Q: What does HISS give for Zn_Si near the a-SiO₂/a-InGaZnO₄ interface (model 2) (4-coordinated site (all O) in amorphous SiO₂, 5.7 Å away from interface 2) (remark: one site in one model; involves a charge at which the stack's own anions bond to each other; not converged with the cell's size; the same calculation in HSE06 missed its lab check)?
A: The E(0/-1) − EV, with EV of amorphous InGaZnO₄ is 2.62 eV.

Q: What does TASK give for O-site N near the a-Al₂O₃/a-InGaZnO₄ interface (3-coordinated site (all Al) in amorphous Al₂O₃, 1.4 Å away from interface 2) (remark: one site in one model; a metastable level in HSE06; the glass itself may hold the carrier; not converged with the cell's size; the same calculation in HSE06 missed its lab check)?
A: The E(+2/+1) − EV, with EV of amorphous InGaZnO₄ is 0.18 eV.